Simulation summary

orthorhombic barium chromium oxide (BaCr$_2$O$_5$) in Pmmn, uniaxially strained by +4.5% along [001], zero transverse strain by HISS → net moment 0.00 μB/atom
trigonal Re$_2$Sn$_2$S$_7$Se in P3m1 by TM → net moment 0.15 μB/atom
Ta2RhAuCo2Cd2 in P-4m2, +3% biaxial strain in the (110) plane, other dimensions held by BEEF-vdW → density of states within about 0.4 eV of the Fermi level 0.653 states/eV per atom, spin polarisation near the Fermi level -1.15 %, largest spin moment on one atom 1.214 μB
monoclinic strontium iron copper oxide (Sr$_2$FeCuO$_4$) in C2/m by AK13 → largest spin moment on one atom 2.763 μB
tetragonal Li$_2$InICl$_2$ in I$\bar{4}$2m by rMS-RPBEl → energy of formation -1.25 eV/atom
hexagonal In$_2$Se (indium(I) selenide) in P6$_3$/mmc by PBEsol → density 6.340 g/cm³, mean distance to the nearest neighbour 2.940 Å, lattice constant a 4.068 Å, lattice constant c 11.28 Å, shortest distance from In to another atom 2.940 Å; vs expt.: In2Se (phase not stated): density 6.17 g/cm³
tetragonal magnesium cobalt germanide (Mg$_2$Co$_2$Ge) in P4/mbm by LDA → density of states within about 0.2 eV of the Fermi level 0.765 states/eV per atom, largest spin moment on one atom 0.000 μB
tetragonal LiHg$_2$InSe$_2$S$_2$ in P$\bar{4}$, (001) in-plane biaxial strain of +1% by HSE03 → calculated smallest direct gap 1.345 eV
monoclinic CdClI in Cm, Cm site ordering, fraction of unlike pairs = 50% by r2SCAN+D3(BJ) → energy relative to the C2/m order 35.54 meV/atom
monoclinic LuScC$_3$N$_6$ in Cm by vdW-DF-cx (remark: doubtful) → hole mass (harmonic mean over directions) 1.302 m_e
spinel titanium(IV) sulfide, (110) in-plane biaxial strain of +1% by LDA → energy relative to the unstrained cell 1.416 meV/atom, mean in-plane stress, positive in tension 1.235 GPa
trigonal Ru-Rh-Ni compound Ru$_4$RhNi in P3m1, at 7.5 GPa by PBEsol → density of states within about 0.2 eV of the Fermi level 0.986 states/eV per atom
SnSi5CGe5 in P3m1 by PET-OMAD-S (machine-learned potential) → energy of formation 0.23 eV/atom
orthorhombic lanthanum bismuth indium oxide (LaBiIn$_2$O$_6$) in Pmn2$_1$ by HSE06 → calculated band gap 4.08 eV
orthorhombic C$_3$S$_2$ (carbon subsulfide) in Cmce by PBE0 → calculated band gap 3.58 eV
trigonal Pd$_3$SeS$_3$Te$_2$ in P3m1, cell parameters taken from Pt$_3$SeS$_3$Te$_2$ by HSE06+D3(BJ) → density of states within about 0.2 eV of the Fermi level 0.278 states/eV per atom